Simulation summary

GaO (C2/m) (no spin) was studied in DFT (r2SCAN), where its V/N equals 13.5 Å3/atom.

Within DFT (r2SCAN), In₂P₃N₇ (C2) is found to have a crystallographic density Dx of 4.66 g/cc and an energy of cohesion of 4.40 eV/atom.

Ni₂BeSi₂ (P3̄m1) was studied in DFT (r2SCAN), where its net magnetization equals 0.00 μB per atom.

Within DFT (r2SCAN), orthorhombic CuNb₂O₆ is found to have a crystallographic density Dx of 5.64 g/cc, an energy relative to the most stable decomposition products of 6 meV per atom and an energy of cohesion of 6.17 eV/atom. Measurements on CuNb2O6 (phase not stated) find a density of 5.6 g/cm³.

Within r2SCAN+rVV10, TbLuBr₃ (Pbam) is found to have a fraction of the Wulff shape covered by the predominant {hkl} family of 71 %, a degree of flatness of the equilibrium particle shape of 1.01, an elongation of the equilibrium crystal shape of 5.33 and an energy of formation of a 5 nm nanocrystal of -1.620 eV/atom.

Within r2SCAN+rVV10, the Ca₂SbN₃ (101̄) surface (C2/m) is found to have a surface energy of 0.98 J m⁻².

Within DFT (r2SCAN), LiTi₁₆Ta₅C₁₄O₉ (P31m) is found to have a formation energy per atom of -1.65 eV/atom.

Within r2SCAN+U, SrV₁₁As₈O₃₅ (P4) is found to have a V/N of 13.8 Å3/atom.

Within DFT (r2SCAN), TbRu₂Si₂ (I4/mmm) is found to have a modulus of rigidity of 88 GPa and a Young's modulus (Y) of 223 GPa.

Within r2SCAN+rVV10, SrSn₂P₂ (R3̄m) is found to have an elongation of the equilibrium crystal shape of 1, a degree of flatness of the equilibrium particle shape of 1.53, a fraction of the Wulff shape covered by the predominant {hkl} family of 49 %, an average surface energy of the equilibrium crystal shape of 0.44 J m⁻², an energy of formation of a 5 nm nanocrystal of -0.520 eV/atom and an equilibrium morphology sphericity of 0.84.

Within DFT (r2SCAN), Sc₃Ag₂Zn₂ (I4/mmm) is found to have a net magnetization of 0.00 μB per atom.

Within DFT (r2SCAN), LaPd₅Hg₄ (Cmmm) is found to have a V/N of 19.2 Å3/atom.

zircon-type LuVO₄ (I4₁/amd) was studied in DFT (r2SCAN), where its formation energy per atom equals -3.25 eV/atom.

Sr₃Al₂O₆ (I4/mmm) was studied in DD-r2SCANH with spin-orbit coupling, where its smallest vertical gap relative to the band gap Eg, both from DD-r2SCANH equals 0.17 eV.

the Tl₇ReP₈O₁₆F₁₆ (221̄) surface (C2/m) was studied in r2SCAN+rVV10 (remark: perhaps lowered by a distortion), where its surface energy equals 0.22 J m⁻².

Within HSEsol, PbIn₃₂Sn₈S₃₁ (R3) is found to have a formation energy per atom of -0.56 eV/atom.

Within DFT (r2SCAN), Sr4As2S (I-42d) is found to have a B0 of 39 GPa.

the Ti₄Ge₃ (211) surface (I4̄3d) was studied in DFT-PBEsol, where its surface energy equals 2.12 J m⁻².

Within DFT (r2SCAN), CoPd₉ (P4/mmm) is found to have a V/N of 14.6 Å3/atom.

Within DFT (r2SCAN), Rb2Zr6O6N3 (P63/mcm) is found to have a B0 of 116 GPa.

Zr₄CAs (Cmc2₁) was studied in DFT (r2SCAN), where its crystallographic density Dx equals 6.64 g/cc, its energy relative to the most stable decomposition products equals 113 meV per atom, its energy of cohesion equals 6.35 eV/atom and its D(EF) equals 0.61 per eV per atom.

RbLa2O2 (I4/mmm) was studied in r2SCAN+rVV10 (remark: the magnetic order is undecided), where its max. atomic moment equals 0.07 μ_B, its magnetic polarization J equals 0.06 T and its absolute DOS spin polarization at EF equals 85 %.

The Ag interstitial in TiTa(PO₄)₃ (R3̄) was studied in DFT (r2SCAN) (remark: may include the filling of a band), where its Eb of one added Ag atom equals -1.33 eV.

Within DFT (r2SCAN), the CaNiO₃ (021) surface (Pnma) (spin-paired calculation) is found to have a surface energy of 1.45 J m⁻².

Mg₄SnAs₄ (P4̄3m) was studied in r2SCAN+rVV10, where its net magnetization equals 0.00 μB per atom.

Within DFT (r2SCAN), HfNi₁₄Si (P4/mmm) (remark: the magnetic order is undecided) is found to have a max. atomic moment of 0.94 μ_B, a magnetic polarization J of 0.45 T, an absolute DOS spin polarization at EF of 72 % and a ferromagnetic stabilization energy relative to the lowest competing magnetic order of 0.0 meV per magnetic atom.

Within DFT (r2SCAN), CaHf₃N₅ (Cmcm) (remark: the magnetic order is undecided) is found to have a net magnetization of 0.09 μB per atom.

Within HSE06 with spin-orbit coupling where it matters, at 300 K, SrSiO₂(OH)₂ (Cc) is found to have a m*_DOS,e (HSE06) of 0.44 m_e.

Within RPBE, the B20 FeGe (100) surface (P2₁3) is found to have a COOH adsorption energy (RPBE) of -0.25 eV, a HCOO adsorption energy (RPBE) of -1.05 eV and an E_ads(COOH) − E_ads(HCOO) (RPBE) of 0.80 eV.

Tl₄Ca₈MnTa₁₀NbO₃₉ (P1) was studied in r2SCAN+U (remark: the magnetic order is undecided), where its net magnetization equals 0.06 μB per atom.

the Ge₃₁ReTe₈Se₂₄ (101̄1) surface (R3m) was studied in r2SCAN+rVV10, where its surface energy equals 0.31 J m⁻².

Dy₆Ge₂SiS₁₄ (P3) was studied in DFT (r2SCAN), where its crystallographic density Dx equals 5.48 g/cc.